{"formula": "Ruddlesden-Popper Sr2HfO4", "sg": "I4/mmm", "xc": "r2SCAN meta-GGA", "frequency of the highest polar LO mode [cm-1]": 735}
{"formula": "bismuth dioxide", "sg": "C2/c", "xc": "r2SCAN meta-GGA", "frequency of the highest polar LO mode [cm-1]": 647}
{"formula": "Sr2Ru3O8", "sg": "C2/m", "xc": "r²SCAN and HSE06", "frequency of the highest polar LO mode [cm-1]": 688}
{"formula": "ScSbSe3", "sg": "R3m", "xc": "r²SCAN and r²SCAN+rVV10", "frequency of the highest polar LO mode [cm-1]": 286}
{"formula": "Cs2Mn3Te4", "sg": "Ibam", "xc": "r²SCAN+rVV10 and HSE06", "frequency of the highest polar LO mode [cm-1]": 219}
{"formula": "platinum disulfide", "sg": "R-3m", "xc": "r²SCAN and r²SCAN+rVV10", "frequency of the highest polar LO mode [cm-1]": 333}
{"formula": "delafossite copper gallium oxide", "sg": "R-3m", "xc": "r2SCAN meta-GGA", "frequency of the highest polar LO mode [cm-1]": 755}
{"formula": "BaCa2As2", "sg": "P-3m1", "xc": "r²SCAN and r²SCAN+rVV10", "frequency of the highest polar LO mode [cm-1]": 242}
{"formula": "BaTiOF4", "sg": "Pbcm", "xc": "r2SCAN meta-GGA", "frequency of the highest polar LO mode [cm-1]": 860}
{"formula": "BiSbF8", "sg": "P2_1/m", "xc": "r²SCAN and r²SCAN+rVV10", "frequency of the highest polar LO mode [cm-1]": 710}
{"formula": "Zr(PO4)F", "sg": "C2/c", "xc": "r2SCAN meta-GGA", "frequency of the highest polar LO mode [cm-1]": 1211}
{"formula": "Sr3CuPtO6", "sg": "C2/c", "xc": "r²SCAN and HSE06", "frequency of the highest polar LO mode [cm-1]": 632}
{"formula": "RbPrS2", "sg": "R-3m", "xc": "r²SCAN and r²SCAN+rVV10", "frequency of the highest polar LO mode [cm-1]": 286}
{"formula": "monoclinic barium bismuthate", "sg": "C2/m", "xc": "r2SCAN meta-GGA", "frequency of the highest polar LO mode [cm-1]": 526}
{"formula": "Sr2Sc2(B2O5)(BO3)2", "sg": "P-1", "xc": "r2SCAN meta-GGA", "frequency of the highest polar LO mode [cm-1]": 1491}
{"formula": "Sr2GdCu2GaO7", "sg": "Ima2", "xc": "r²SCAN and HSE06", "frequency of the highest polar LO mode [cm-1]": 714}